formula; symmetry; case; functional; result
hexagonal SiC; #186; substitutional B on the Si site at the Si-core 30° Shockley partial in the basal plane, 4H polytype, Burgers vector 1/3⟨1-100⟩, line along ⟨11-20⟩, glide plane (0001), core structure: glide set, with its core atoms paired along the line, one defect per 12.3 Å of line; DFT (r2SCAN); "shortest bond length of B at the dislocation core in the +1 charge state 1.61 angstrom; net atomic charge of B at the dislocation core from Löwdin population analysis, charge state +1 0.19 e; distance of the lowest-energy site from the dislocation core centre, charge state +1 0.5 angstrom; percentage excess in Voronoi volume, in the pristine core, at its preferred site in charge state +1 11.1 %"
cubic Ir; #225; B on an interstitial site at the 90° (edge) 1/2⟨110⟩ dislocation, Burgers vector 1/2⟨110⟩, line along ⟨112⟩, glide plane (111), one defect per 9.4 Å of line; DFT (PBEsol); "d_NN(B) at the dislocation core 2.07 angstrom; Löwdin atomic charge of B at the dislocation core -0.83 e; separation between the most favourable binding site and the centre of the dislocation core 3.8 angstrom; percentage excess in Voronoi volume at its preferred site in the pristine core 6.4 %"
Ge; Fd-3m; B on Ge's site at the 30° Shockley partial, Burgers vector 1/6⟨112⟩, line along ⟨110⟩, glide plane (111), core structure: glide set, with its core atoms paired along the line, one defect per 16.1 Å of line; DFT (r2SCAN); "shortest bond length of B at the dislocation core in the -1 charge state 2.09 angstrom; net atomic charge of B at the dislocation core from Löwdin population analysis, charge state -1 -0.60 e; distance of the lowest-energy site from the dislocation core centre, charge state -1 4.3 angstrom; percentage excess in Voronoi volume, in the pristine core, at its preferred site in charge state -1 -4.8 %"